WC run on Zn8V (I4/mmm) finished: magnetic moment = 0.1 μB/atom
mBEEF run on Sc4GeSe3 (I4/mmm), neutral Se vacancy (site 1 of 2), 32-atom cell, from the pure elements (remark: doubtful: it includes the strain energy of another functional's geometry) finished: formation energy = 3.8 eV